{"compound": "third intermediate in the aqueous cleavage of the Si-N bond of Si(NH2)3-NHSi(NH2)3 (a cluster model of silicon nitride) by acid hydrolysis with H3O⁺", "system": "3 further explicit waters, etchant at 1 mol/L, associative path; at this point: adduct", "method": "ωB97M-V/SMD//B3LYP-D4", "Si-N Wiberg bond order (bond to the leaving group)": 0.77, "intrinsic atomic orbital charge on the central Si [e]": 1.74, "intrinsic atomic orbital charge on the leaving N [e]": -1.19, "Si-O Wiberg bond order (new bond)": 0.71}
{"compound": "first intermediate in the aqueous cleavage of the Si-N bond of Si(NH2)3-N(CH3)SiH3 (a cluster model of SiCN) by F⁻", "system": "3 further explicit waters, etchant at 1 mol/L, associative path; at this point: adduct", "method": "ωB97M-V/SMD//B3LYP-D4", "Si-N Wiberg bond order (bond to the leaving group)": 0.70, "intrinsic atomic orbital charge on the central Si [e]": 1.73, "intrinsic atomic orbital charge on the leaving N [e]": -1.00, "Si-F Wiberg bond order (new bond)": 0.38}
{"compound": "third intermediate in the aqueous cleavage of the Si-N bond of Si(NH2)2(OH)-NHSiH3 (a cluster model of silicon nitride) by acetic acid", "system": "3 further explicit waters, etchant at 1 mol/L, associative path; at this point: adduct", "method": "ωB97M-V/SMD//B3LYP-D4", "Si-N Wiberg bond order (bond to the leaving group)": 0.77, "intrinsic atomic orbital charge on the central Si [e]": 1.79, "intrinsic atomic orbital charge on the leaving N [e]": -1.19}
{"compound": "the second transition state in the aqueous cleavage of the Si-N bond of Si(OH)3-NHBH2 (a cluster model of SiBN) by HF with H3O⁺", "system": "3 further explicit waters, etchant at 1 mol/L, its parts already together, associative path; at this point: 2 H transfers", "method": "ωB97M-V/SMD//B3LYP-D4", "Si-N Wiberg bond order (bond to the leaving group)": 0.55, "intrinsic atomic orbital charge on the central Si [e]": 1.92, "intrinsic atomic orbital charge on the leaving N [e]": -0.93}
{"compound": "the third transition state in the aqueous cleavage of the Si-N bond of Si(OH)3-NHSi(OH)3 (a cluster model of silicon nitride) by water", "system": "3 further explicit waters, in pure water, associative path; at this point: Si-N breaks", "method": "ωB97M-V/SMD//B3LYP-D4", "Si-N Wiberg bond order (bond to the leaving group)": 0.21, "intrinsic atomic orbital charge on the central Si [e]": 1.89, "intrinsic atomic orbital charge on the leaving N [e]": -1.00}